Computed values

- the reaction AlHI2* → AlI2* + H* on Mo(110): r2SCAN+rVV10//rev-vdW-DF2 (remark: the same calculation in rev-vdW-DF2 missed its lab check; no saddle, as the path falls straight to the products; a reactant or product has no intact minimum; further bonds break past the saddle) barrier along the proposed path, relative to the gas-phase reactant -4.40 eV